hexagonal Mn₂AuNiSb₂ (P6̄2m) by DFT-PBEsol -> formation energy 0.2 eV per atom
rhombohedral Fe₄PtNi₂ (R3̄m) by PET-OMat-S (machine-learned potential) -> formation energy 0.0 eV per atom